| formula | symmetry | system | method | remark | result |
|---|---|---|---|---|---|
| 4H-SiC | P63mc | Cl on C's site next to vanadium (V, which isn't a vacancy) on Si's site, 4H polytype, charge -1, spin 3/2, on the hexagonal site of C and the hexagonal site of Si, about Cs symmetry, nucleus: C with 3 Si at 1.83 to 1.84 Å and 1 V at 1.99 Å, 1.99 Å from the atom with the most spin, mean of 3 alike | HSE | - | ¹³C Fermi contact term a -8.97 MHz; dipolar ¹³C hyperfine coupling constant T (A∥ = a_iso + 2T) -0.73 MHz; atomic spin population (Voronoi partitioning) 0.001 electrons; local s-channel spin population (PAW-sphere projection) -0.005 electrons; site-projected net spin of p character (PAW sphere) -0.025 electrons |
| diamond (carbon) | - | Ge–O complex (Ge_C–O_C), charge +1, spin 1/2, about Cs symmetry, nucleus: C with 4 C at 1.53 to 1.55 Å, 2.32 Å from the atom with the most spin, mean of 2 alike | r²SCAN on HSE06 geometries | in a test radical the isotropic part was over 25% off the all-electron value | ¹³C Fermi contact term a 44.7 MHz; dipolar ¹³C hyperfine coupling constant T (A∥ = a_iso + 2T) 5.28 MHz |